| Crystal | Symmetry | System | Functional | Remark | Result | lab value |
|---|---|---|---|---|---|---|
| 2H-carborundum | P6$_{3}$mc | initialized in the wurtzite phase | mBJ | - | calculated smallest direct gap 4.941 eV | SiC (3C, F-43m): smallest direct gap = 5.8 eV (X5v-X1c critical point transition, assigned with band calculation, reflectivity) |
| elpasolite cesium lithium lanthanum chloride | Fm-3m | P = 2 GPa | GGA-PBE | - | lattice constant a 10.54 Å; density 3.545 g/cm³; mean distance to the nearest neighbour 2.786 Å; shortest distance from La to its first shell of neighbours 2.746 Å; longest distance from La to its first shell of neighbours 2.746 Å; change in volume -8.338 % | Cs2LiLaCl6 (elpasolite (cubic K2NaAlF6 type), Fm-3m) at ambient pressure: a = 10.724 Å (powder X-ray diffraction); Cs2LiLaCl6 (elpasolite, Fm-3m): density = 3.3 g/cm³ (single crystal, Ce-doped) |
| Cr4ZnGeC2 | P-6m2 | - | LDA | doubtful: it includes the strain energy of another functional's geometry | formation energy -0.11 eV/atom | - |
| AlAsInP | P3m1 | - | optB88-vdW | - | volume 25.0 Å³/atom | - |